Simulation summary

r2SCAN gives amorphous Ni0.59Ti0.25Nb0.09Zr0.07 (remark: a learned potential made the glass; the density missed its lab check) a mean coordination by solid-angle shells of 12.203 and a mean bond length by solid-angle shells of 2.677 Å.